Simulation summary

At the PET-OMAD-S (machine-learned potential) level, MgAgCu (Imma) (+2% uniaxial strain along [010]) shows a mean atomic volume of 16.4 Å³/atom.

According to MACE-MPA-0 (machine-learned potential), hexagonal In₂GaAlO₆ (P6̄m2) (uniaxially strained by +1.5% along [112̄0]) has a mean atomic volume of 11.7 Å³/atom.

At the vdW-DF-C09 level, CdZnSn2O6 (R3) shows a computed Eg^dir of 1.301 eV.

According to Stillinger-Weber (force field), wurtzite ZnS (+2% equibiaxial strain in (101̄0)) has a strain energy of 4.538 meV atom⁻¹ and a mean in-plane stress (negative in compression) of 1.790 GPa.

According to rVV10+U, cubic Cs₂MnF₆ (Fm3̄m) has a highest spin magnetic moment among all atomic sites of 2.893 μB.

At the GGA-PBE level, hexagonal CsTiCl₃ (P6₃/mmc) (-1.5% equibiaxial strain in (0001)) shows a perpendicular strain ε⊥ along the (0001) normal of 0.608 %.

According to r²SCAN, B-Nb₂O₅ (C2/c) (uniaxially strained by -0.8% along [010]) has an effective mass of electrons of 1.23 m_0. In experiments on Nb2O5 (α), the electron mass is 4 m_e (oxygen-deficient, n-type, Seebeck effect).

At the GGA-PBEsol level, rhombohedral BiAlO₃ (R3m) (remark: doubtful: it includes the strain energy of another functional's geometry) shows an E_form of -2.13 eV atom⁻¹.

According to r²SCAN, tetragonal ScGaAl₂P₄ (P4/mmm) (+2% equibiaxial strain in (001)) has a perpendicular strain ε⊥ along the (001) normal of -1.272 %.

At the GGA-PBE level, tetragonal ScAg₂ (I4/mmm) (+1.5% axial strain along [110] at fixed cross-section) shows a computed band gap of 0.00 eV.

At the PET-OMat-S (machine-learned potential) level, orthorhombic Fe₂Ag₃Cu₂Ga (Pmmm) shows an E_form of 0.23 eV atom⁻¹.

According to optB88-vdW, trigonal HgSiNBi (P3m1) has a density of states N(E) averaged over approximately EF ± 0.2 eV of 0.163 states/eV per atom, a mean carrier speed at the Fermi energy of 2.854 10⁵ m/s, an arithmetic mean of the Voigt and Reuss shear moduli of 9.12 GPa, a Hill-averaged Young's modulus of 25.80 GPa, an elastic constant C11 of 83.21 GPa and an elastic constant C12 of 39.58 GPa.